formula; system; method; remark; ⁹¹Zr quadrupole coupling constant CQ [MHz]; net unpaired spin inside the atomic Voronoi polyhedron [electrons]
α-alumina; Zr-C pair (Zr_Al–C_Al), charge -1, spin 1/2, about C1 symmetry, nucleus: Zr with 7 O at 1.91 to 2.82 Å and 1 C at 2.24 Å, part of the defect, 2.24 Å from the atom with the most spin; r²SCAN on HSE06 geometries; this charge is never the stable one; -63.0; 0.086